Calculated properties

[DFT (PBEsol)] Al5PAs4 (11-20) (R3m), 8.0 Å thick: ionization potential = 5.33 eV
[DFT (PBEsol)] Pb5S3Se2 (R-3m), (11-20) surface, 8.5 Å film: ionization potential = 4.65 eV